Calculated properties

We ran r²SCAN on monoclinic CoSF in P2/m (temperature: 300 K) and found that its median free path (heat carriers) is 17 nm, its median speed (heat carriers) is 3.2 km/s and its median lifetime (heat carriers) is 5.8 ps. We ran r2SCAN+rVV10 on Cs2LiNbS4 in P-1 (at 300 K) and found that its median free path (heat carriers) is 13 nm, its median speed (heat carriers) is 1.6 km/s and its median lifetime (heat carriers) is 7.0 ps. When monoclinic PdSiSe3 in C2/m (temperature: 600 K) is calculated with r2SCAN+rVV10, the median free path (heat carriers) is 17 nm, the median speed (heat carriers) is 2.1 km/s and the median lifetime (heat carriers) is 7.8 ps. We ran r²SCAN on hexagonal ZnMoN2 in P63mc (temperature: 300 K) and found that its median free path (heat carriers) is 25 nm, its median speed (heat carriers) is 4.0 km/s and its median lifetime (heat carriers) is 5.4 ps. When trigonal BaCoO2 in P3121 (temperature: 300 K) is calculated with r2SCAN+U, the median free path (heat carriers) is 39 nm, the median speed (heat carriers) is 2.2 km/s and the median lifetime (heat carriers) is 17 ps. When orthorhombic TiRu7O16 in Immm (temperature: 600 K) is calculated with r²SCAN, the median free path (heat carriers) is 35 nm, the median speed (heat carriers) is 4.1 km/s and the median lifetime (heat carriers) is 6.1 ps. We ran r2SCAN+rVV10 on tetragonal Ca2BrClF2 in P4mm (temperature: 600 K) and found that its median free path (heat carriers) is 3.9 nm, its median speed (heat carriers) is 2.7 km/s and its median lifetime (heat carriers) is 1.6 ps. We ran r²SCAN on tetragonal Ti2Rh in I4/mmm (temperature: 300 K) and found that its median free path (heat carriers) is 33 nm, its median speed (heat carriers) is 2.7 km/s and its median lifetime (heat carriers) is 13 ps.